First-principles data

Compound; Space group; Method; Remark; Result
Lu2WO6; P212121; r²SCAN; signs depend on the cell's orientation; "piezoelectric modulus e14 0.16 C m⁻²; piezoelectric modulus e25 0.70 C m⁻²; piezoelectric modulus e36 -0.06 C m⁻²"
ZnInGaSe2S2; #5; r²SCAN; signs depend on the cell's orientation; "piezoelectric modulus e14 -0.07 C m⁻²; piezoelectric modulus e16 -0.17 C m⁻²; piezoelectric modulus e21 -0.23 C m⁻²; piezoelectric modulus e22 -0.01 C m⁻²; piezoelectric modulus e23 0.17 C m⁻²; piezoelectric modulus e25 -0.05 C m⁻²"